First-principles data

methylated amorphous SiO2 (a model of SiOCH), with 2.8 Si-CH3 and 1.4 OH per nm², HfCl4 adsorbed on a full inhibitor layer of acetic acid (bound by AcOH + OH* → C2H3O2* + H2O; 0.7 per nm²), 1.45 nm² cell by transition-state theory on r2SCAN+rVV10 (remark: not checked against measurements; one patch of a glass that a learned potential made; the slab may have a lower form; with estimated vibrations) => Ea(molecular desorption, 250 °C) in the Arrhenius rate law 0.99 eV, log10 of the desorption prefactor of the molecularly adsorbed species in s⁻¹ at 250 °C 17.1, 150 °C rate constant for desorption as the intact molecule, as log10(k/s⁻¹) 5.3, 250 °C rate constant for desorption as the intact molecule, as log10(k/s⁻¹) 7.6, 350 °C rate constant for desorption as the intact molecule, as log10(k/s⁻¹) 9.1
chlorinated monoclinic HfO2(-111), with 2.3 terminal Cl and 6.9 bridging Cl per nm², bis(ethylcyclopentadienyl)ruthenium adsorbed, 1.31 nm² cell by transition-state theory on optB88-vdW//r2SCAN+rVV10 (remark: not checked against measurements; includes the strain of a crowded layer) => Ea(molecular desorption, 250 °C) in the Arrhenius rate law 0.76 eV, 150 °C rate constant for desorption as the intact molecule, as log10(k/s⁻¹) 8.3, 250 °C rate constant for desorption as the intact molecule, as log10(k/s⁻¹) 10.1, 350 °C rate constant for desorption as the intact molecule, as log10(k/s⁻¹) 11.2, 450 °C rate constant for desorption as the intact molecule, as log10(k/s⁻¹) 12.1
bare Ru(0001) slab, tetrakis(ethylmethylamido)hafnium adsorbed on a full inhibitor layer of trimethoxy(propyl)silane (bound by Si(nPr)(OMe)3 → SiC6H15O3* + ½ H2; 1.9 per nm²), supercell area of 1.57 nm² by transition-state theory on optB88-vdW//r2SCAN+rVV10 (remark: not checked against measurements; with estimated vibrations) => Ea(molecular desorption, 250 °C) in the Arrhenius rate law 1.04 eV, 150 °C rate constant for desorption as the intact molecule, as log10(k/s⁻¹) 8.0, 250 °C rate constant for desorption as the intact molecule, as log10(k/s⁻¹) 10.4, 350 °C rate constant for desorption as the intact molecule, as log10(k/s⁻¹) 12.0
bare Mo(110) slab, MoCl5 adsorbed on a full inhibitor layer of ethanol (bound by EtOH → C2H5O* + ½ H2; 5.9 per nm²), less one molecule per cell,, supercell area of 1.54 nm² by transition-state theory on rev-vdW-DF2//r2SCAN+rVV10 (remark: not checked against measurements; the inhibitors move aside, over an unknown barrier; the reference layer relaxed to a lower form; with estimated vibrations) => Ea(molecular desorption, 400 °C) in the Arrhenius rate law 4.72 eV, 250 °C rate constant for desorption as the intact molecule, as log10(k/s⁻¹) -27.4, 400 °C rate constant for desorption as the intact molecule, as log10(k/s⁻¹) -17.3, 550 °C rate constant for desorption as the intact molecule, as log10(k/s⁻¹) -10.9
bare Cu(111) slab, bis(cyclopentadienyl)cobalt adsorbed, supercell area of 0.88 nm² by transition-state theory on rev-vdW-DF2//r2SCAN+rVV10 (remark: this method missed its lab check on desorption) => Ea(molecular desorption, 250 °C) in the Arrhenius rate law 0.95 eV, 150 °C rate constant for desorption as the intact molecule, as log10(k/s⁻¹) 5.7, 250 °C rate constant for desorption as the intact molecule, as log10(k/s⁻¹) 7.9, 350 °C rate constant for desorption as the intact molecule, as log10(k/s⁻¹) 9.3, 450 °C rate constant for desorption as the intact molecule, as log10(k/s⁻¹) 10.3
amorphous Al2O3 with 7.2 OH/nm², HfCl4 adsorbed on a full inhibitor layer of acetic acid (bound by AcOH + OH* → C2H3O2* + H2O; 5.4 per nm²), supercell area of 1.11 nm² by transition-state theory on optB88-vdW//r2SCAN+rVV10 (remark: not checked against measurements; one patch of a glass that a learned potential made; the reference layer relaxed to a lower form; the slab has a lower form; with estimated vibrations) => Ea(molecular desorption, 250 °C) in the Arrhenius rate law 1.66 eV, 150 °C rate constant for desorption as the intact molecule, as log10(k/s⁻¹) -1.1, 250 °C rate constant for desorption as the intact molecule, as log10(k/s⁻¹) 2.7, 350 °C rate constant for desorption as the intact molecule, as log10(k/s⁻¹) 5.3
bare W(110) slab, (cyclopentadienyl)tris(dimethylamido)hafnium adsorbed on a full inhibitor layer of N,N-dimethylaniline (bound by PhNMe2 → C8H10N* + ½ H2; 2.0 per nm²), less one molecule per cell,, supercell area of 1.48 nm² by transition-state theory on optB88-vdW//r2SCAN+rVV10 (remark: not checked against measurements; with estimated vibrations) => Ea(molecular desorption, 250 °C) in the Arrhenius rate law 1.84 eV, 150 °C rate constant for desorption as the intact molecule, as log10(k/s⁻¹) 2.0, 250 °C rate constant for desorption as the intact molecule, as log10(k/s⁻¹) 6.3, 350 °C rate constant for desorption as the intact molecule, as log10(k/s⁻¹) 9.1
β-Si3N4(0001) surface terminated with 6.0 OH nm⁻² and 6.0 NH nm⁻², (ethylcyclopentadienyl)(pyrrolyl)ruthenium adsorbed, supercell area of 1.50 nm² by transition-state theory on r2SCAN+rVV10 (remark: not checked against measurements; the slab has a lower form) => Ea(molecular desorption, 250 °C) in the Arrhenius rate law 0.97 eV, log10 of the desorption prefactor of the molecularly adsorbed species in s⁻¹ at 250 °C 18.3, 150 °C rate constant for desorption as the intact molecule, as log10(k/s⁻¹) 6.7, 250 °C rate constant for desorption as the intact molecule, as log10(k/s⁻¹) 9.0, 350 °C rate constant for desorption as the intact molecule, as log10(k/s⁻¹) 10.4, 450 °C rate constant for desorption as the intact molecule, as log10(k/s⁻¹) 11.5
TiN (100), bare, dicarbonyl(methylcyclopentadienyl)(nitrosyl)molybdenum adsorbed on a full inhibitor layer of bis(dimethylamino)dimethylsilane (bound by SiMe2(NMe2)2 → SiC4H12N* + C2H6N*; 1.1 per nm²), less one molecule per cell,, supercell area of 1.78 nm² by transition-state theory on optB88-vdW//r2SCAN+rVV10 (remark: not checked against measurements; its electronic state is in doubt; with estimated vibrations) => Ea(molecular desorption, 250 °C) in the Arrhenius rate law 2.80 eV, 150 °C rate constant for desorption as the intact molecule, as log10(k/s⁻¹) -12.8, 250 °C rate constant for desorption as the intact molecule, as log10(k/s⁻¹) -6.4, 350 °C rate constant for desorption as the intact molecule, as log10(k/s⁻¹) -2.1
amorphous MoO3 with 4.1 OH per nm² (a model of molybdenum's native oxide), bis(cyclopentadienyl)dimethylhafnium adsorbed, 1.46 nm² cell by transition-state theory on optB88-vdW//r2SCAN+rVV10 (remark: not checked against measurements; one patch of a glass that a learned potential made) => Ea(molecular desorption, 250 °C) in the Arrhenius rate law 0.90 eV, 150 °C rate constant for desorption as the intact molecule, as log10(k/s⁻¹) 7.4, 250 °C rate constant for desorption as the intact molecule, as log10(k/s⁻¹) 9.4, 350 °C rate constant for desorption as the intact molecule, as log10(k/s⁻¹) 10.8, 450 °C rate constant for desorption as the intact molecule, as log10(k/s⁻¹) 11.8